Computed values

With rev-vdW-DF2//r²SCAN+rVV10, we obtain for the removal of one surface atom as HfF4(g) on initially clean m-HfO2(001) after O → 2 F exchange at 2.8 O/nm² (rearranged structure) (1.05 nm² cell) (remark: not checked against measurements; an upper bound) a removal energy of the most easily removed site found, with surface species providing any ligands of 5.93 eV. Calculations on the removal of one surface atom as ZrCl4(g) on hydroxylated monoclinic ZrO2(-111), with 4.5 bridging OH per nm², after replacing 4.5 OH per nm² by Cl (1.33 nm² cell) with RPBE//r²SCAN+rVV10 (remark: not checked against measurements; an upper bound) yield a removal energy of the most easily removed site found, with surface species providing any ligands of 4.18 eV. With r²SCAN+rVV10, we obtain for the removal of one surface atom as NH3(g) on rearranged form of amorphous Si3N4 with NH2 and NH, after adsorbing 1.7 HF per nm² (1.16 nm² cell) (remark: not checked against measurements; a rebuilt layer, which a real surface needn't reach; an upper bound; one patch of a glass that a learned potential made) a removal energy of the most easily removed site found, with surface species providing any ligands of 1.87 eV. With r²SCAN+rVV10, we obtain for the removal of one surface atom as Pt(g) on Cl-covered Pt(111) at a coverage of 1.2 Cl atoms/nm², starting from the clean surface (0.80 nm² cell) (remark: not checked against measurements; an upper bound; r2SCAN+rVV10's magnetism here may be an artefact) a removal energy of the most easily removed site found, with surface species providing any ligands of 6.89 eV. Calculations on the removal of one surface atom as GeF4(g) on clean p(2×2)-reconstructed Ge(100) surface with asymmetric (buckled) dimers after uptake of 6.3 HF/nm² (1.28 nm² cell) with RPBE//r²SCAN+rVV10 (remark: not checked against measurements; a rebuilt layer, which a real surface needn't reach; an upper bound) yield a removal energy of the most easily removed site found, with surface species providing any ligands of 1.82 eV. Calculations on the removal of one surface atom as MoF6(g) on monolayer MoS2 with 8.6 × 10¹⁴ cm⁻² of its sulfur atoms replaced by fluorine (1.40 nm² cell) with r²SCAN+rVV10 (remark: not checked against measurements; a rebuilt layer, which a real surface needn't reach; an upper bound) yield a removal energy of the most easily removed site found, with surface species providing any ligands of 12.63 eV. With HSE06//r²SCAN+rVV10, we obtain for the removal of one surface atom as TiF4(g) on rearranged surface-fluorinated rutile TiO2(110) slab (terminal F_t and bridging F_br) with HF adsorbed at an areal density of 3.5 nm⁻² (1.15 nm² cell) (remark: not checked against measurements; a rebuilt layer, which a real surface needn't reach; an upper bound; sensitive to the slab's thickness) a removal energy of the most easily removed site found, with surface species providing any ligands of 0.83 eV. Calculations on the removal of one surface atom as IrF(g) on F-covered Ir(111) at a coverage of 3.9 F atoms/nm², starting from the clean surface (0.76 nm² cell) with rev-vdW-DF2//r²SCAN+rVV10 (remark: not checked against measurements; an upper bound) yield a removal energy of the most easily removed site found, with surface species providing any ligands of 8.16 eV. With RPBE//r²SCAN+rVV10, we obtain for the removal of one surface atom as AlO(g) on initially bare RuAl(110), after adsorbing 8.0 O per nm² (1.00 nm² cell) (remark: not checked against measurements; a rebuilt layer, which a real surface needn't reach; an upper bound; r2SCAN+rVV10's magnetism here may be an artefact) a removal energy of the most easily removed site found, with surface species providing any ligands of 6.83 eV. Calculations on the removal of one surface atom as SiF4(g) on α-quartz SiO2(0001) with a geminal silanol density of 9.7 nm⁻², after 6.3 nm⁻² of surface OH was swapped for F (1.44 nm² cell) with HSE06//r²SCAN+rVV10 (remark: not checked against measurements; an upper bound) yield a removal energy of the most easily removed site found, with surface species providing any ligands of 2.62 eV. With rev-vdW-DF2//r²SCAN+rVV10, we obtain for the removal of one surface atom as SnF4(g) on fluorinated rutile SnO2 (110) facet (initially 4.7 bridging and 4.7 terminal F/nm²) at a surface uptake of 3.1 HF/nm² (1.29 nm² cell) (remark: not checked against measurements; a rebuilt layer, which a real surface needn't reach; an upper bound; sensitive to the slab's thickness) a removal energy of the most easily removed site found, with surface species providing any ligands of 1.20 eV. Calculations on the removal of one surface atom as H2O(g) on rearranged bare (010)-oriented beta-Ga2O3 surface that has adsorbed 5.1 × 10¹⁴ HF molecules/cm² (1.37 nm² cell) with rev-vdW-DF2//r²SCAN+rVV10 (remark: not checked against measurements; a rebuilt layer, which a real surface needn't reach; an upper bound) yield a removal energy of the most easily removed site found, with surface species providing any ligands of 2.35 eV. With RPBE//r²SCAN+rVV10, we obtain for the removal of one surface atom as AlBr3(g) on Br-covered Al(110) at a coverage of 13.3 Br atoms/nm², starting from the clean surface (0.90 nm² cell) (remark: not checked against measurements; a rebuilt layer, which a real surface needn't reach; an upper bound) a removal energy of the most easily removed site found, with surface species providing any ligands of -0.32 eV. Calculations on the removal of one surface atom as GaCl3(g) on rearranged OH-bearing amorphous InGaZnO4 surface at an adsorbed HCl coverage of 3.4 nm⁻² (1.16 nm² cell) with RPBE//r²SCAN+rVV10 (remark: not checked against measurements; a rebuilt layer, which a real surface needn't reach; an upper bound; one patch of a glass that a learned potential made) yield a removal energy of the most easily removed site found, with surface species providing any ligands of 1.39 eV. With r²SCAN+rVV10, we obtain for the removal of one surface atom as SiH(g) on initially clean Si(111)-(2×2) adatom–rest-atom surface after adsorption of 3.9 H atoms per nm² (1.53 nm² cell) (remark: not checked against measurements; an upper bound) a removal energy of the most easily removed site found, with surface species providing any ligands of 4.81 eV. Calculations on the removal of one surface atom as CoF3(g) on initially bare CoSi2(111), ending in a Si-Co-Si trilayer, after adsorbing 24.6 F per nm² (1.10 nm² cell) with r²SCAN+rVV10 (remark: not checked against measurements; a rebuilt layer, which a real surface needn't reach; an upper bound) yield a removal energy of the most easily removed site found, with surface species providing any ligands of 7.82 eV.